Simulation summary

crystal	space group	case	functional	remark	largest persistent d-electron local moment in the paramagnet [μB]	maximum instantaneous local moment of a d shell [μB]
nickel phosphorus triselenide	C2/m	germanium on the phosphorus site (Ge_P), substitution level 1/6	PBEsol+DMFT	not the ground state	1.656	1.787
vanadium diselenide	P6_3/mmc	-	PBEsol+DMFT	-	0.607	1.922